transition-state theory on rev-vdW-DF2//r²SCAN+rVV10 run on amorphous HfO2 with 6.7 OH per nm², reaction O-H* + HfCl4 → O-HfCl3* + HCl at a full inhibitor layer of benzotriazole (bound by benzotriazole + OH* → C6H4N3* + H2O; 4.2 per nm²), less one molecule per cell,, 1.19 nm² cell, gas at 10 Pa (remark: not checked against measurements; an unconfirmed saddle; one patch of a glass that a learned potential made; with estimated vibrations) finished: Arrhenius activation energy of the reaction from the adsorbed state at 250 °C = 1.11 eV, log10 of the rate constant from the adsorbed state in s⁻¹ at 250 °C = 2.4, decadic logarithm of the reaction probability per incident molecule at 250 °C = -8.2
transition-state theory on r²SCAN+rVV10 run on bare TiN(100), reaction Mo(cht)(CO)3 → Mo(cht)(CO)2* + CO* (and then CO leaves to the gas; Mo(cht)(CO)3 = tricarbonyl(cycloheptatriene)molybdenum) at a full inhibitor layer of pyridine (bound by pyridine → C5H4N* + ½ H2; 4.5 per nm²), less one molecule per cell,, 1.78 nm² cell, gas at 10 Pa (remark: not checked against measurements; a spectator ligand has slipped on or left its metal; an unconfirmed saddle; its electronic state is in doubt; with estimated vibrations) finished: Arrhenius activation energy of the reaction from the adsorbed state at 250 °C = 1.69 eV, log10 of the attempt frequency for reaction from the adsorbed state in s⁻¹ at 250 °C = 10.8, log10 of the rate constant from the adsorbed state in s⁻¹ at 250 °C = -5.4